At the r2SCAN+rVV10 with HSE06 band edges level, Fe(110)/AlF3(01−12) (rhombohedral trifluoride structure) shows an electron barrier of 2.54 eV.
At the r2SCAN+rVV10 with HSE06 band edges level, a Ta(100) (Im-3m) contact on NaI(100) (Fm-3m) (remark: this method failed a lab check: a barrier's change between two metals on one substrate) shows an electron barrier of 0.78 eV and a hole barrier of 3.69 eV.
According to r2SCAN+rVV10 with HSE06 band edges, a Pt3Te4(0001) (R-3m) contact on MnPS3(001) (C2/m) (remark: this method failed a lab check: a barrier's change between two metals on one substrate) has an electron barrier of 0.94 eV and a hole barrier of 2.05 eV.
According to r2SCAN with HSE06 band edges, RuZn3/ZnO(0001) (remark: this method failed its lab check) has an electron barrier of -0.41 eV and a hole barrier of 2.91 eV.
According to r2SCAN with HSE06 band edges, TaV2/H-terminated diamond(100) (remark: this method failed its lab check) has an electron barrier of 3.97 eV and a hole barrier of 1.33 eV.
According to r2SCAN+rVV10 with HSE06 band edges, Fm-3m LaSb(100) on P4/nmm NdOBr(001) (remark: this method failed a lab check: a barrier's change between two metals on one substrate; 4f levels left out) has an electron barrier of 1.39 eV and a hole barrier of 4.10 eV.
At the r2SCAN with HSE06 band edges level, PtSb/AlGaAs2(001) (remark: this method failed its lab check) shows an electron barrier of 0.92 eV and a hole barrier of 0.82 eV.
At the r2SCAN+rVV10 with HSE06 band edges level, a LaH2(110) (Fm-3m) contact on Sc2O3(110) (Ia-3) (remark: this method failed a lab check: a barrier's change between two metals on one substrate) shows an electron barrier of 1.04 eV and a hole barrier of 4.65 eV.
According to r2SCAN with HSE06 band edges, Ni2B/4H-SiC(0001) (remark: this method failed its lab check) has an electron barrier of 1.16 eV and a hole barrier of 1.98 eV.
According to r2SCAN+rVV10 with HSE06 band edges, a Mo2B(001) (I4/mcm) contact on ZnAs2(100) (P2_1/c) (remark: this method failed a lab check: a barrier's change between two metals on one substrate) has an electron barrier of 0.61 eV and a hole barrier of 0.27 eV.
According to r2SCAN with HSE06 band edges, C49-TiSi2/Ge(110) has an electron barrier of 0.56 eV and a hole barrier of 0.10 eV.
According to r2SCAN+rVV10 with HSE06 band edges, a Pt3Si(10-1) (C2/m) contact on MoO3(100) (Pnma) (remark: this method failed a lab check: a barrier's change between two metals on one substrate) has an electron barrier of 0.27 eV and a hole barrier of 2.93 eV.